According to RPBE on r²SCAN geometries, one impact of a neutral 75 eV Ar atom on fluorinated m-HfO2(-111) slab with F coverage of 18.3 nm⁻² (vertical incidence, aimed 0.1 Å from the highest Hf, line passing 0.54 Å from an F at z = +1.8 Å and 0.10 Å from an Hf at z = 0 (z up from the top), slab 0 K, at the projectile's peak force) (remark: not checked against measurements; one trajectory, not a mean) has a potential energy relative to the slab at rest and the projectile at infinity of 22.68 eV.

At the DFT-PBEsol level, the band of the bend of CH bonded to two C and Ru (the 7th highest in wavenumber of 7 such; one mode per cell) at the reacting site after the step C5H5* → C5H4* + H* (earlier: Cp is adsorbed alone) on Ru(0001) (clean) (A_cell = 1.0 nm²) (remark: not checked against measurements; the product may have lower forms) shows an integrated IR absorption intensity per cell, polarised along the surface normal of 0.0 km/mol.